Computed values

We ran revPBE on a TiVSi4(001) slab (P2/c) (8.1 Å film) and found that its DOS within ~0.2 eV of E_F is 0.625 states/eV per atom.
We ran PBE on a (11-20) film of CaSi2 (about 8 Å thick, with Ba for the outermost Ca) and found that its DOS within ~0.2 eV of E_F is 0.347 states/eV per atom.